First-principles data

According to hybrid DFT (HSE06), the (10-10) surface of AgF (space group P63/mmc, #194) (5.3 Å film) (remark: doubtful: the cell's symmetry or starting geometry may have kept it from a lower structure) has a calculated band gap of 1.4 eV. Experiment gives bulk AgF (rocksalt, Fm-3m) a band gap of 2.8 eV (indirect).
At the r2SCAN+D3(BJ) level, a bismuth-for-tellurium substitution (Bi_Te) (site 4 of 4) in HgZn7S4Te4 (space group P3m1, #156) (1 in 12) (remark: doubtful) shows a net spin moment of the cell of 0.206 μB and a largest spin moment on one atom of 0.038 μB.
At the DFT (r2SCAN) level, MnRhCoSi (space group F-43m) shows a volume of 12 Å³/atom.
According to DFT (r2SCAN), a neutral Zr vacancy in HfZrNbN3 (space group P-6m2) (48-atom cell) has a density of states within about 0.4 eV of the Fermi level of 0.275 states/eV per atom.